1. Ge-Si bond breaking by F⁻(aq) in SiGe modeled as a Ge(SiH3)(OH)2-SiH3 cluster, plus 2 explicit H2O, etchant conc. 1 M, proceeding associatively: DLPNO-CCSD(T)/CBS//B3LYP-D4 plus ωB97M-V/SMD solvation (remark: this method missed its lab check; ωB97M-V's barriers for Ge and SiGe are far above those from measured etch rates) maximum Gibbs energy rise from the reactants or any minimum to a later transition state at 25 °C 115.0 kJ mol⁻¹, log10 of the per-bond transition state theory rate in s⁻¹ at 25 °C in 1 M etchant -7.4
2. As + Zr system (two neutral atoms in free space), collision: head-on, energy: CM frame, electronic state: lowest found: scalar-relativistic ωB97M-V (remark: not checked against measurements) distance of closest approach r_0 at E = 1 eV 1.845 angstrom, distance of closest approach r_0 at E = 3 eV 1.771 angstrom, distance of closest approach r_0 at E = 10 eV 1.613 angstrom, distance of closest approach r_0 at E = 30 eV 1.396 angstrom, distance of closest approach r_0 at E = 100 eV 1.112 angstrom, distance of closest approach r_0 at E = 300 eV 0.854 angstrom
3. rutile GeO2 (P42/mnm), arsenic interstitial defect, at the chemical-potential limit giving the lowest formation energy, Δμ(As) = 0 eV (elemental reference): r²SCAN with HSE06 band edges (remark: a lower state may be missing; an unsure finite-size correction; not checked against measurements) defect formation energy at the valence band maximum (q = +4) -1.79 eV, defect formation energy at the valence band maximum (q = +3) -0.82 eV, formation energy (E_F = E_g/2) 4.81 eV
4. the aqueous cleavage of the Si-O bond of Si(OH)2F-OSi(OH)3 (a cluster model of SiO2) by two HF, 3 further explicit waters, etchant at 1 mol/L, its parts already together, associative path: r²SCAN-D4/SMD//B3LYP-D4 (remark: this method missed its lab check) maximum Gibbs energy rise from the reactants or any minimum to a later transition state at 25 °C 30.2 kJ mol⁻¹, common logarithm of the transition-state theory (TST) rate per bond per second with 1 molar pre-associated etchant at 25 °C 7.5
5. F on O's site in amorphous Ga-Zn oxide (Ga:Zn = 2:1), at an O site originally bonded to Ga at 1.86 Å, Ga at 1.92 Å, Ga at 2.02 Å: HISS (remark: a learned potential made the glass; not checked against measurements; one site in one model) ΔE for filling V_O with ½F2 (q = 0 → +1, E_F = E_CBM, negative if favorable) -4.42 eV, ΔE for filling V_O with ½F2 (q = +2 → +1, E_F = E_CBM, negative if favorable) -5.46 eV
6. OH-terminated amorphous HfO2 (6.7 OH nm⁻²), surface Hf atom (bonded to 6 O, and to O of the adsorbate; 3.2 Å below the adsorbate-free surface's top heavy atom) beside intact adsorbed acetylacetone (enol), at a coverage of 0.84/nm²: HSE06 ΔSCF on r²SCAN+rVV10 geometries (remark: its lab check passed, but had no case like this; one small patch, and a learned potential made the glass; its calibration, in a metal, may not carry over; less sure for a transition metal in a compound) Hf 4f7/2 binding energy (referenced to the vacuum level of the adsorbate-free surface, calibrated to one measured line) 20.84 eV
7. Ti-doped polar orthorhombic ZrO2 (Pca2₁) with Ti on 6.25% of cation sites, (111)-oriented film, ε = +1% (biaxial), one Zr30Ti2O64 special quasirandom structure, monodomain, x1 along the long cell axis, x3 along P referenced to fluorite: DFT-LDA (remark: not checked against measurements) e33 -2.20 C/m2, e31 -2.54 C/m2, e32 -2.39 C/m2, e15 -0.44 C/m2, e24 0.71 C/m2
8. CH2C(CH2)O* dissociation to CH2C(CH)O* + H* at the (111) surface of copper: r²SCAN+rVV10//rev-vdW-DF2 (remark: not checked against measurements) reaction energy E_rxn, non-interacting separate adsorbates 0.95 eV
9. hydrogen-terminated silicon (100) (2×1, one hydrogen per dimer atom) compared to amorphous SiO2 with 4.1 OH groups per square nanometer, initial uptake of Si3H8 with no inhibitor, 10 Pa precursor partial pressure: transition-state theory on rev-vdW-DF2//r²SCAN+rVV10 (no better than guessing on published processes) (remark: this method missed its lab check on sticking probabilities; first steps on ideal surfaces, not a film's selectivity; one patch of a glass that a learned potential made; the slab has a lower form; this approach missed its lab check on selectivity) common logarithm of the H-terminated Si to SiO2 uptake-rate ratio at T = 400 °C -5.1, common logarithm of the H-terminated Si to SiO2 uptake-rate ratio at T = 500 °C -4.2, common logarithm of the H-terminated Si to SiO2 uptake-rate ratio at T = 600 °C -3.6
10. gaseous ReOCl2, name: dichlorooxorhenium: ωB97M-V//ωB97X-D3(BJ) Re 5d contribution to the hole orbital after ionisation without geometry relaxation 73 %, Re 6s contribution to the hole orbital after ionisation without geometry relaxation 22 %, r.m.s. radius of the orbital that loses an electron on vertical ionisation 1.3 angstrom
11. CH3C* → CH2C* + H* step on the Ni-terminated δ-Ni2Si(100) slab (axes b < a < c): RPBE//rev-vdW-DF2 intrinsic activation energy of the surface step, from the adsorbed reactant 0.50 eV
12. pristine (001) facet of C54-type TiSi2, surface Ti atom (bonded to 8 Si, and to 2 F and W of the adsorbate; 0.2 Å above the adsorbate-free surface's top heavy atom) beside intact adsorbed WF6, at a coverage of 0.64/nm²: PBEsol ΔSCF on r²SCAN+rVV10 geometries (remark: its lab check passed, but had no case like this; the thin slab distorts; the surface is metastable, as it has a lower form; its calibration, in a metal, may not carry over; at best metastable, as a reacted form is lower) Ti 2p3/2 core-level binding energy relative to E_F (calibrated against one experimental peak) 454.34 eV